DFT results

compound & system & method & remark & shortest Ru(adsorbate)–Ru(surface) bond length [Å] & Ru–O bond length in the adsorbate [Å] \\
\hline
RuO adsorbed on Ru(0001) precovered with 3.9 C per nm² & 1.02 nm² cell & rev-vdW-DF2 & the search may have missed a lower arrangement of the layer & 2.48 & 1.68 \\